Calculated properties

crystal & case & theory & remark & log10 A (s⁻¹), reaction from the adsorbed state, 250 °C & log10 of the surface reaction rate constant relative to the adsorbed state, k in s⁻¹, T = 250 °C \\
\hline
bare Mo(110) & reaction Hf(NMe2)4 → Hf(NMe2)3* + NMe2* (Hf(NMe2)4 = tetrakis(dimethylamido)hafnium) at a full inhibitor layer of aniline (bound by aniline → C6H6N* + ½ H2; 2.6 per nm²), 1.54 nm² cell, gas at 10 Pa & transition-state theory on r2SCAN+rVV10 & not checked against measurements; from a constrained structure, not a true saddle; with estimated vibrations & 9.0 & -21.6 \\
bare Ru(0001) & reaction C7H5O* + H2O → benzaldehyde + OH* at a full inhibitor layer of benzaldehyde (bound by benzaldehyde → C7H5O* + ½ H2; 2.5 per nm²), 1.57 nm² cell, gas at 10 Pa & transition-state theory on r2SCAN+rVV10 & this method missed its lab check on layers' densities and losses; includes a rearrangement of the surface; with estimated vibrations & 13.3 & 1.9 \\